Simulation summary

compound  system  functional  remark  thermochemical threshold E_th(0 K) [eV]
the gas-phase dissociative ionization e⁻ + Ge(OH)(dmap) → Ge(OH)⁺ + dmap + 2 e⁻  dmap: 1-dimethylamino-2-propoxo  B2GP-PLYP-D3(BJ)//ωB97X-D3(BJ)  not checked against measurements  11.47
the gas-phase dissociative ionization e⁻ + MoCl4(NCMe) → MoCl4 + MeCN⁺ + 2 e⁻  NCMe: acetonitrile  r²SCAN-D4//ωB97X-D3(BJ)  not checked against measurements  12.48